{"formula": "amorphous HfO2 with 6.7 OH per nm²", "case": "C atom (bonded to 3 H and Al; C-Al 1.95 Å) of intact adsorbed AlMe2Cl, coverage 0.84 per nm²", "xc": "PBEsol ΔSCF on r2SCAN+rVV10 geometries", "remark": "not checked against measurements; one small patch, and a learned potential made the glass", "ΔE_B(C 1s) relative to gaseous Me2AlCl (reference C bound to 3 H and Al) [eV]": -2.46}
{"formula": "amorphous SiO2 bearing 4.1 OH groups per square nanometer", "case": "C atom (in a molecule with no bond to the surface; bonded to 3 H and Si; one of 2 alike) of intact adsorbed SiMe2(NMe2)2, surface concentration Γ = 0.69 nm⁻²", "xc": "PBEsol ΔSCF on r2SCAN+rVV10 geometries", "remark": "not checked against measurements; one small patch, and a learned potential made the glass; the surface is metastable, as it has a lower form", "carbon 1s core-level shift (CLS) vs. the C atom with 3 H and one Si as nearest neighbours in the free SiMe2(NMe2)2 molecule [eV]": 0.69}
{"formula": "adsorbate-free W(110)", "case": "C atom (bonded to 3 H and O) of intact adsorbed MeOH, surface concentration Γ = 0.88 nm⁻²", "xc": "PBEsol ΔSCF on r2SCAN+rVV10 geometries", "remark": "not checked against measurements", "core-level C 1s binding-energy shift (relative to C bonded to 3 H and O in gaseous MeOH, after adding the adsorbate-free surface's work function) [eV]": -1.12}
{"formula": "adsorbate-free Mo(110)", "case": "C atom (bonded to 2 C and F, and to 2 Mo of the surface) of intact adsorbed hexafluorobutadiene, surface concentration Γ = 0.89 nm⁻²", "xc": "r2SCAN ΔSCF on r2SCAN+rVV10 geometries", "remark": "not checked against measurements; at best metastable, as a reacted form is lower", "core-level C 1s binding-energy shift (relative to C bonded to 2 C and F in gaseous C4F6, after adding the adsorbate-free surface's work function) [eV]": -3.65, "initial-state part of the C 1s shift (relative to C bonded to 2 C and F in gaseous C4F6, after adding the adsorbate-free surface's work function) [eV]": -0.03, "final-state (screening) part of the C 1s shift (relative to C bonded to 2 C and F in gaseous C4F6, after adding the adsorbate-free surface's work function) [eV]": -3.62}
{"formula": "(2×2)-O/Ru(0001) (0.25 ML, hcp hollow)", "case": "C atom (bonded to 2 H and 2 C; one of 2 alike) of intact adsorbed (benzene)(1,3-cyclohexadiene)ruthenium, surface concentration Γ = 0.99 nm⁻²", "xc": "RPBE ΔSCF on r2SCAN+rVV10 geometries", "remark": "not checked against measurements; the hole is probably overscreened in this small cell", "core-level C 1s binding-energy shift (relative to C bonded to 2 H and 2 C in gaseous Ru(C6H6)(chd), after adding the adsorbate-free surface's work function) [eV]": -0.31}
{"formula": "bare Rh(111)", "case": "C atom (bonded to 3 H and N; one of 8 alike) of intact adsorbed Hf(NMe2)4, coverage 1.01 per nm²", "xc": "RPBE ΔSCF on r2SCAN+rVV10 geometries", "remark": "not checked against measurements", "C 1s core-level shift relative to C bonded to 3 H and N in gas-phase Hf(NMe2)4 (adsorbate-free surface's work function added) [eV]": -0.46}
{"formula": "bare a-InGaZnO4", "case": "C atom (in C9H17N2Zr; bonded to H, 2 C and Zr; one of 5 alike) of reacted ZrCp(NMe2)3 (split into C9H17N2Zr (on O and Zn) and C2H6N (on Ga)), surface concentration Γ = 0.86 nm⁻²", "xc": "HSE06 ΔSCF on r2SCAN+rVV10 geometries", "remark": "not checked against measurements; one small patch, and a learned potential made the glass; other products may be lower", "core-level C 1s binding-energy shift (relative to C bonded to H, 2 C and Zr in gaseous ZrCp(NMe2)3) [eV]": 1.48}
{"formula": "clean AlN(10-10) surface", "case": "C atom (in C3H9Si; bonded to 3 H and Si, and to Al of the surface) of the adsorbed product of the step SiMe3(NMe2) → SiMe3* + NMe2*, surface concentration Γ = 1.08 nm⁻²", "xc": "HSE06 ΔSCF on r2SCAN+rVV10 geometries", "remark": "not checked against measurements; the product may have lower forms", "ΔBE(C 1s) vs. C bonded to 3 H and 1 Si in Me3SiNMe2(g) [eV]": -0.02}
{"formula": "bare Ir(111)", "case": "C atom (in CO; bonded to O, and to Ir of the surface; one of 2 alike) of reacted CoCp(CO)2 (split into C5H5Co (on Ir) and 2 × CO (on Ir)), coverage 0.98 per nm²", "xc": "RPBE ΔSCF on r2SCAN+rVV10 geometries", "remark": "not checked against measurements; other products may be lower", "XPS chemical shift of C 1s from C bonded to O and Co in gas-phase cyclopentadienylcobalt dicarbonyl, with the work function of the surface before adsorption added [eV]": -1.19}
{"formula": "hydroxylated hexagonal La2O3(0001), with 10.0 OH per nm²", "case": "C atom (in C9H17N2Zr; bonded to H, 2 C and Zr; one of 5 alike) of the adsorbed product of the step O-H* + ZrCp(NMe2)3 → O-Zr(C5H5)(NMe2)2* + HNMe2, coverage 0.83 per nm²", "xc": "PBEsol ΔSCF on r2SCAN+rVV10 geometries", "remark": "not checked against measurements; one of several forms of this termination; the surface is metastable, as it has a lower form; the product may have lower forms; a little less sure, as it converged slowly", "core-level C 1s binding-energy shift (relative to C bonded to H, 2 C and Zr in gaseous ZrCp(NMe2)3) [eV]": -1.44}
{"formula": "Si-terminated bare CoSi2(111) surface (outermost trilayer Si-Co-Si)", "case": "C atom (bonded to 3 H and C; one of 2 alike) of intact adsorbed SiH3(NEt2), surface concentration Γ = 0.91 nm⁻²", "xc": "r2SCAN ΔSCF on r2SCAN+rVV10 geometries", "remark": "not checked against measurements; at best metastable, as a reacted form is lower", "core-level C 1s binding-energy shift (relative to C bonded to 3 H and C in gaseous SiH3(NEt2), after adding the adsorbate-free surface's work function) [eV]": -0.38, "initial-state part of the C 1s shift (relative to C bonded to 3 H and C in gaseous SiH3(NEt2), after adding the adsorbate-free surface's work function) [eV]": 1.45, "final-state (screening) part of the C 1s shift (relative to C bonded to 3 H and C in gaseous SiH3(NEt2), after adding the adsorbate-free surface's work function) [eV]": -1.83}
{"formula": "clean RuAl(110) surface", "case": "C atom (bonded to H and 2 C; one of 2 alike) of intact adsorbed NiCp2, surface concentration Γ = 1.00 nm⁻²", "xc": "PBEsol ΔSCF on r2SCAN+rVV10 geometries", "remark": "not checked against measurements; partly dissociated, with a bond stretched by over 18%", "carbon 1s core-electron binding energy shift (ΔCEBE) from C bonded to 4 H in gaseous CH4, after addition of the work function of the surface without adsorbate [eV]": -2.19}